| Formula | Space group | Case | Functional | Remark | E$_{form}$ [eV] |
|---|---|---|---|---|---|
| TiMnO4 | Cccm | neutral H interstitial, 36-atom cell, from the pure elements | r2SCAN meta-GGA | - | 1.9 |
| tetragonal Mg$_6$GaAl | P4/mmm | $\mathrm{Vac_{Al}}$ (q = 0) center, relative to the pure elements, supercell of 64 atoms | PET-OMat-S (machine-learned potential) | - | 0.5 |
| monoclinic InGa$_5$AsSb$_5$ | P2 | $\mathrm{As_{Sb}}$ (q = 0) center (site 2 of 3), relative to the pure elements, supercell of 24 atoms | HSE06 hybrid DFT | doubtful: it includes the strain energy of another functional's geometry | -0.2 |
| tetragonal PdNiZn$_5$ | P4/mmm | $\mathrm{Vac_{Ni}}$ (q = 0) center, relative to the pure elements, supercell of 28 atoms | HSE06 hybrid DFT | doubtful: it includes the strain energy of another functional's geometry | 0.7 |
| trigonal PdNi$_2$Ag$_3$In$_9$ | P3m1 | $\mathrm{Vac_{Ni}}$ (q = 0) center (next to 3 Ag and 8 In), relative to the pure elements, supercell of 45 atoms | HSE06 hybrid DFT | doubtful: it includes the strain energy of another functional's geometry | 0.7 |
| La3IrAu | Cmcm | neutral Ir vacancy, 30-atom cell, from the pure elements | HSE06 hybrid DFT | doubtful: it includes the strain energy of another functional's geometry | 2.4 |
| La6Ga2NO | Fm-3m | neutral La interstitial, 30-atom cell, from the pure elements | r²SCAN+D3(BJ)-ATM | doubtful: it includes the strain energy of another functional's geometry | 2.9 |
| monoclinic NiNb$_2$S$_6$ | C2/m | $\mathrm{S_{i}}$ (q = 0) center, relative to the pure elements, supercell of 27 atoms | MACE-MPA-0 (machine-learned potential) | doubtful: it includes the strain energy of another functional's geometry | 0.6 |